hydrogen interstitial (H_i) in a-In-Ga-Sn-O with In:Ga:Sn = 4:1:1, N = 155 atoms, sample 5, E_F − E_CBM = 0, with respect to ½H₂
functional: HISS
remark: a learned potential made the glass; the activation energy is too high, to judge by measurements on In-Ga-Zn oxides
lowest formation energy plus long-range migration barrier (charge +1): 0.14 eV

amorphous Ga-Zn oxide (Ga:Zn = 2:1), Zn atom (bonded to 4 O; to 3 O without the defect; 3.92 Å from the defect) at interstitial H (charge +1; as a hydroxyl; nearest metals Ga at 2.4 Å, Zn at 2.5 Å, Ga at 2.6 Å, Ga at 3.0 Å and Ga at 3.1 Å)
functional: LAK on r2SCAN geometries
remark: such values missed their lab check; a learned potential made the glass
quadrupole coupling C_Q of ⁶⁷Zn: 15.1 MHz

a-In-Zn-O (cation ratio In:Zn = 1:5), Zn atom (bonded to 4 O; 3.15 Å from the defect) at interstitial H (charge -1; as a hydroxyl; nearest metals Zn at 2.5 Å, Zn at 2.5 Å, Zn at 2.5 Å, Zn at 2.6 Å and Zn at 3.1 Å)
functional: r²SCAN
remark: such values missed their lab check; a learned potential made the glass; it may ionize in a larger cell; metals trap two of the electrons, and in HSE06 such forms are almost never as stable as charge +1
quadrupole coupling C_Q of ⁶⁷Zn: 15.9 MHz
field-gradient asymmetry η: 0.67

amorphous In-Zn oxide (In:Zn = 1:3), In atom (bonded to 5 O; 3.52 Å from the defect) at an O vacancy with one H 3.4 Å away (charge -1; as H on metal; the missing O was bonded to 4 Zn; the metals nearest to the vacant site are In at 1.8 Å, Zn at 1.9 Å, Zn at 1.9 Å, Zn at 2.7 Å and Zn at 3.1 Å)
functional: HSE06 on r2SCAN geometries
remark: such values missed their lab check, which had only other elements; a learned potential made the glass; it may ionize in a larger cell; metals trap two of the electrons, and in HSE06 such forms are almost never as stable as charge +1; the sign means little, as η is near 1
quadrupole coupling C_Q of ¹¹⁵In: 278 MHz

RhSi (Pnma), C trapped at a vacancy of Rh, C next to 4 Si and 1 Rh, host Si displaced off the lattice sites, including the vacancy's formation, C taken from diamond, removed Rh referred to the pure element
functional: PBEsol on rescaled r2SCAN geometries
remark: not checked against measurements
solution energy (without zero-point energy): 4.43 eV

monoclinic HfO2 (P21/c), Er on Hf's site, charge -1
functional: r²SCAN
displacement of Er from the lattice site: 0.03 Å

Si(100)(2×1) with two Cl atoms per dimer (one on each Si), etch step (*Ge)2(*GeCl)SiCl + Cl2(g) → (*Ge)(*GeCl)SiCl2 + *GeCl (Cl2 breaking the Si-Ge back bond; Ge in place of three of the site's Si neighbours), in-plane cell area of 1.18 nm²
functional: r2SCAN+rVV10
length of the new Si-Cl bond in the product: 2.07 Å
length of the new Ge-Cl bond in the product: 2.25 Å

tetragonal strontium titanium trioxide, F dopant on an O site adjacent to a Mg dopant on a Ti site (F_O–Mg_Ti), charge 0, spin 1/2, on the O site with 4 Sr and 2 Ti at a mean 2.49 Å, about C1 symmetry, nucleus: F with 1 Mg at 2.02 Å, 1 Ti at 2.13 Å and 2 Sr at 2.63 Å, part of the defect, 2.84 Å from the atom with the most spin
functional: HSE06
remark: this charge is never the stable one; some of the distortion may be the host's own; in a test radical the isotropic part was over 25% off the all-electron value
principal ¹⁹F hyperfine value (smallest in size): -3.57 MHz
principal ¹⁹F hyperfine value (middle in size): -8.50 MHz
principal ¹⁹F hyperfine value (largest in size): -8.72 MHz
core-polarization part of the isotropic ¹⁹F hyperfine coupling: 0.50 MHz

polar o-phase (Pca21) Hf₀.₅Zr₀.₅O₂(001) with RuAl(110) top and bottom contacts shorted together, 8 cation planes thick, ordered alloy, CsCl-type RuAl strained to fit the film, abrupt single-domain model, polarization counted from cubic fluorite, with 1/2 O added and 1/2 H added for each outermost cation at its top interface, polarized toward the top interface, at the interface that the polarization points away from
functional: r2SCAN+rVV10
remark: not checked against measurements
areal density of contacts from the film's Zr to the electrode's Al: 2.5 per nm²
shortest length of contacts from the film's Zr to the electrode's Al: 2.95 Å
mean length of contacts from the film's Zr to the electrode's Al: 2.98 Å
areal density of contacts from the film's Hf to the electrode's Al: 5.0 per nm²
shortest length of contacts from the film's Hf to the electrode's Al: 3.08 Å
mean length of contacts from the film's Hf to the electrode's Al: 3.24 Å

α-cristobalite SiO₂(101) surface with 4.9 single silanol groups per nm², band of the N-H stretch of NH bonded to Hf and N (one mode per cell) at the reacting site after the step O-HfCl3* + Me2NNH2 → O-HfCl2(NHNMe2)* + HCl (earlier: HfCl4 binds at O-H and loses Cl as HCl), simulation cell of 1.6 nm²
functional: PBEsol
remark: not checked against measurements; the product may have lower forms
infrared intensity (per cell, field normal to the surface): 2.8 km/mol

vanadium(III) nitride (P6̄m2), Mg diffusion via vacancies, replacing vanadium, with a vanadium-site vacancy as its partner
functional: optB86b-vdW on r2SCAN geometries
remark: the same calculation in r2SCAN missed its lab check; a structure wasn't relaxed in its final electronic state
activation energy of diffusion at a fixed vacancy concentration: 2.00 eV

GeO₂ glass, one He atom, at one cell's bottleneck, in a ring of 8 Ge and 8 O atoms, centred 2.24 Å from the nearest atom of the undisturbed glass, closest contact He to O 2.38 Å
functional: rev-vdW-DF2 on r2SCAN+rVV10 geometries
remark: not checked against measurements; a learned potential made the glass
barrier to permeation (highest point of the easiest path through the glass, relative to the free gas): 0.19 eV
barrier to diffusion (highest point of the easiest path through the glass, relative to the lowest site): 0.24 eV